compound & space group & theory & bulk modulus [GPa] \\
\hline
La2Ti3O9 & I4/mcm & r²SCAN & 194 \\
Cu2Sr8Li2NaSi4Cl5 & P2/m & r²SCAN+rVV10 & 35 \\
Rh3SnBi2 & P6/mmm & r²SCAN+rVV10 & 131 \\
WO2 & Pbcn & r²SCAN & 289 \\
Pd3Ca & Pm-3m & r²SCAN & 111 \\
YTl2Cs6Te4F23 & P-1 & r²SCAN+rVV10 & 16 \\
AlIr3Fe4 & Immm & r²SCAN & 222 \\
GaZr3O & Cmcm & r²SCAN & 153 \\
Au3Ta6N2 & P-31m & r²SCAN & 215 \\
Ga3Si4S3 & P3m1 & r²SCAN+rVV10 & 45 \\
Li2Sb(AsF6)F6 & R-3 & r²SCAN+rVV10 & 28 \\
AcO & F-43m & r²SCAN+rVV10 & 82 \\
NdCsTe2 & R-3m & r²SCAN & 27 \\
Co2Sb3As & P-1 & r²SCAN & 114 \\
Cd4Te3S & I-42m & r²SCAN & 44 \\
Co20CsAs6 & Cm & r²SCAN & 54 \\